An unsupported (110) film with a thickness of 0.8 nm, made of CoAl (cobalt aluminide) (Pm-3m) (4 atomic layers) was studied in DFT-PBEsol, where its geometry-optimised interlayer separation (layers 1 and 2 from the top) equals 2.008 angstrom, its geometry-optimised interlayer separation (layers 2 and 3 from the top) equals 1.983 angstrom and its geometry-optimised interlayer separation (layers 3 and 4 from the top) equals 2.008 angstrom.